Computed values

According to PET-OMAD-S (machine-learned potential), sodium tin phosphide (NaSnP) [P63mc] has an atomic volume of 25.0 A^3/atom. At the PET-OMat-S+D3(BJ) (machine-learned potential) level, lead zirconium titanium oxide (Pb3ZrTi2O9) [Pmm2] shows an atomic volume of 13.5 A^3/atom. According to DFT-PBEsol, O4 Si1 Sn1 [Cmmm] (remark: without LO-TO splitting) has a top zone-centre optical mode of 826 cm⁻¹. According to PBE0, Pb1 S1 Se1 Zn1 [P-6m2] has a calculated lowest direct band-gap energy E_dir of 2.025 eV. At the DFT-PBE level, SnGe3SSe3 [R3m] shows a lattice parameter a of 4.000 Å, a c-axis lattice parameter of 41.63 Å, a theoretical density of 5.229 g/cm³ and a mean nearest-neighbour (NN) spacing of 2.706 Å. According to GFN1-xTB (tight binding), Ge3 Sn1 [P3m1] has an atomic volume of 26.2 A^3/atom. At the r2SCAN+rVV10 level, AuBr [P42/ncm] (remark: doubtful) shows a harmonic mean of the directional hole effective masses of 0.704 m₀. At the DFT (r2SCAN) level, Sb2O5 [P21/c] (-0.8% biaxial strain in the (100) plane) shows a lattice parameter a of 9.849 Å, a unit-cell edge length b of 4.809 Å, a c-axis lattice parameter of 7.150 Å, a theoretical density of 6.769 g/cm³, a mean nearest-neighbour (NN) spacing of 1.934 Å and a smallest first-neighbour distance of oxygen of 1.879 Å. Experiment gives unstrained Sb2O5 (C2/c) a density of 6.7 g/cm³.